DFT results

[G0W0@r2SCAN] GaNaTe2 (No. 140): calculated band gap by G0W0 = 1.26 eV
[G0W0@r2SCAN] AsCdGaS (No. 160): calculated band gap by G0W0 = 1.64 eV
[G0W0@r2SCAN] CKO3Tl (No. 15): calculated band gap by G0W0 = 5.70 eV
[G0W0@r2SCAN] ordered HfSe1.5S1.5 (No. 6): calculated band gap by G0W0 = 1.65 eV
[G0W0@r2SCAN] ordered CdSe0.2S0.8 (No. 160): calculated band gap by G0W0 = 1.98 eV
[G0W0@r2SCAN] K2SnTe3 (No. 2): calculated band gap by G0W0 = 1.40 eV